First-principles data

compound; space group; method; result
NaCe4N5; C2/m; HSE06; computed band gap Eg 0.1 eV
Rb2LiSbBr6; Fm-3m; r2SCAN+rVV10; heat of formation -1.4 eV atom⁻¹